Simulation summary

Compound	Symmetry	Case	Theory	Result
ZnCs3H5	I4/mcm	-	r2SCAN with HSE06 band edges	p-type pinning level above the valence band edge 2.09 eV; n-type doping limit below the CBM 0.31 eV
SnNiY	Pnma	(001) surface, Y termination above NiSn	r2SCAN meta-GGA	surface energy σ 1.55 J m-2